First-principles data

crystal & system & method & remark & change in adsorption energy from the clean surface (positive if weaker) [eV] \\
\hline
MoCl4 adsorbed on Mo(321) precovered with 12.6 NH per nm² & 1.11 nm² cell & optB88-vdW//rev-vdW-DF2 & the same calculation in rev-vdW-DF2 missed its lab check on clean surfaces; it may split as it lands; an adsorbed state may be short-lived & 1.17 \\
HI adsorbed on Ru(0001) precovered with 2.9 CH2CHCH2 per nm² & 1.02 nm² cell & r2SCAN+rVV10//rev-vdW-DF2 & the same calculation in rev-vdW-DF2 missed its lab check on clean surfaces; an adsorbed state may be short-lived & -0.03 \\